{"compound": "SrCeSi4", "space_group": "I-4m2, No. 119", "method": "r2SCAN", "remark": "the magnetic order is undecided", "net spin moment [μB/atom]": 0.0}
{"compound": "Fe2SnS4", "space_group": "Pnma", "method": "r2SCAN", "net spin moment [μB/atom]": 0.0}
{"compound": "BiZr2O2", "space_group": "I4/mmm, No. 139", "method": "r²SCAN+rVV10", "net spin moment [μB/atom]": 0.0}
{"compound": "In5Bi3", "space_group": "I4/mcm, No. 140", "method": "r²SCAN+rVV10", "net spin moment [μB/atom]": 0.0}
{"compound": "ZrSnO4", "space_group": "P2/c", "method": "r2SCAN", "net spin moment [μB/atom]": 0.0}
{"compound": "Ba3SnN", "space_group": "P2_1/c, No. 14", "method": "r²SCANh", "net spin moment [μB/atom]": 0.0}
{"compound": "Ti6GaSb", "space_group": "Pm-3, No. 200", "method": "r2SCAN", "net spin moment [μB/atom]": 0.0}
{"compound": "Ti3GaC", "space_group": "Pm-3m, No. 221", "method": "r2SCAN", "net spin moment [μB/atom]": 0.0}